Simulation summary

We ran r2SCAN meta-GGA on δ-molybdenum mononitride (space group P6$_3$mc, No. 186) (pressurized to 15 GPa) and found that its ΔV/V$_0$ is -3.887 %.
We ran r2SCAN meta-GGA on GaAl$_3$B$_2$N$_6$ (space group P3m1, No. 156) (pressurized to 2.5 GPa) and found that its ΔV/V$_0$ is -1.023 %.